Calculated properties

BiAsN2F2, freestanding sheet
functional: HSE06+D3(BJ)
ionization potential: 6.69 eV

CrSBr, freestanding sheet, +1.2% in-plane uniaxial strain perpendicular to the shortest lattice vector
functional: DFT-r2SCAN
ionization potential: 6.62 eV

PtPdSe2S2, sheet, +1.5% uniaxial strain along a shortest lattice vector
functional: PBEsol+SOC
remark: doubtful
ionization potential: 5.70 eV

Ge2SeTe, freestanding sheet, +1% in-plane uniaxial strain perpendicular to the shortest lattice vector
functional: rev-vdW-DF2
ionization potential: 4.47 eV

Bi2Sb2SeTe5, freestanding sheet, uniaxial strain of +3% parallel to the shortest primitive vector
functional: PBE+D3(BJ)
ionization potential: 5.22 eV

CdSMoO6, freestanding sheet
functional: DFT (LDA)
ionization potential: 8.92 eV

SnO, sheet
functional: DFT-PBEsol
ionization potential: 5.40 eV

HfSTe, sheet, +1.5% biaxial strain in its plane
functional: HSE06@PBE
remark: doubtful
ionization potential: 5.74 eV

Sb2Se3, freestanding sheet
functional: PW91
ionization potential: 5.55 eV

AsSbSe2Te, freestanding sheet
functional: DFT-PBEsol
ionization potential: 5.25 eV

BiScSe2Te, freestanding sheet
functional: DFT-PBEsol
remark: doubtful
ionization potential: 5.32 eV

As2S3, freestanding sheet, -1% in-plane uniaxial strain perpendicular to the shortest lattice vector
functional: HSE06@PBE
ionization potential: 6.18 eV

CdBi2S4, freestanding sheet
functional: HSEsol
ionization potential: 6.70 eV

SnSeS, freestanding sheet, +1.5% in-plane biaxial strain
functional: RPBE
ionization potential: 6.30 eV

GeAs2STe3, freestanding sheet
functional: HSE06@PBE
remark: doubtful: the step to a band edge, which was taken from another method's bands, may not hold here
ionization potential: 4.81 eV

InTe, freestanding sheet, +2% in-plane biaxial strain
functional: PBE0@PBE
ionization potential: 6.02 eV

GeBiSbTe4, freestanding sheet
functional: DFT-HSE06
remark: doubtful
ionization potential: 5.33 eV

HfSnSeS3, freestanding sheet, uniaxially strained in-plane by +1.6%, normal to a shortest lattice vector, remaining dimensions unchanged
functional: revPBE
ionization potential: 6.41 eV

YInTe2Cl2, freestanding sheet
functional: DFT-PBEsol
remark: doubtful
ionization potential: 5.79 eV

GeSb2Te4, freestanding sheet, -1% in-plane uniaxial strain perpendicular to the shortest lattice vector
functional: HSE06@PBE
remark: doubtful
ionization potential: 4.65 eV

GeS2, freestanding sheet, +1.6% in-plane biaxial strain
functional: SCAN
ionization potential: 6.08 eV

WS2, sheet, +2% biaxial strain in its plane
functional: DFT-PBE
ionization potential: 5.58 eV

ScSbSeTe2, freestanding sheet, +1% in-plane biaxial strain
functional: DFT-r2SCAN
remark: doubtful
ionization potential: 5.45 eV

Bi5SbTe9, freestanding sheet, -0.5% in-plane biaxial strain
functional: r²SCAN+rVV10
ionization potential: 5.39 eV